Computed values

Formula & Space group & Theory & ΔE_mix vs. P63/mmc WH and P63/mmc MoH [meV per atom] \\
\hline
Mo₅WH₆ & P6̄2m & RPA@r²SCAN & 9.594 \\